InGaZnO<sub>4</sub> in a low-density amorphous state at 5.24 g/cm³, Zn atom (bonded to 4 O at 1.90 to 2.06 Å), defect-free quenched configuration #3
functional: r²SCAN with semicore states
remark: such values missed their lab check; a learned potential made the glass
⁶⁷Zn C_Q: 14.9 MHz